We ran r2SCAN meta-GGA on a Ga atom (neighbours O at 1.83, 1.84 and 1.88 Å; nearest metal Zn at 2.97 Å; 1.6 Å from the defect) with the most spin in its sphere at an O vacancy (charge +1; the missing O was bonded to 2 Ga and 1 Zn; nearest metals Ga at 1.6 Å, Zn at 1.7 Å, Ga at 2.1 Å, Zn at 3.6 Å and Zn at 3.6 Å) in amorphous InGaZnO4 (cooled at 3 K/ps) (remark: not checked against measurements; a learned potential made the glass; this method's Ga and In couplings were 30 to 70% too small in two measured radicals; the isotropic part lacks core polarization; this form is never the stable one in HSE06) and found that its isotropic ⁶⁹Ga hyperfine coupling is 1418 MHz, its principal ⁶⁹Ga hyperfine value (smallest in size) is 1349 MHz, its principal ⁶⁹Ga hyperfine value (middle in size) is 1352 MHz and its principal ⁶⁹Ga hyperfine value (largest in size) is 1551 MHz.
When wurtzite ZnO with Cd on 50% of the cation sites (stress-free, one quasi-random Zn24Cd24O48 cell) is calculated with r2SCAN meta-GGA (remark: not checked against measurements; the gap is narrow, which makes responses unsure), the static permittivity perpendicular to c (at fixed strain) is 10.78 and the static permittivity along c (at fixed strain) is 11.67.
When an ordered monolayer of the phosphonic acid C6H6F9O3P (R-PO(OH)2 → RPO3H* + ½ H2, R = 1H,1H,2H,2H-perfluorohexyl) on clean W(110) (molecules packed at 3.54 per nm², 1 to a cell) is calculated with BEEF-vdW on rev-vdW-DF2 geometries (remark: this kind of calculation missed its lab check; such changes were mostly too negative), the change in work function on coating is -0.88 eV.
We ran scalar-relativistic CCSD(T) on a pair of neutral Xe and Ir atoms in vacuum (state: lowest found, energy reference: free atoms) (remark: not checked against measurements) and found that its interaction energy (1 Å apart) is 341.0 eV and its interaction energy (1.1 Å apart) is 218.5 eV.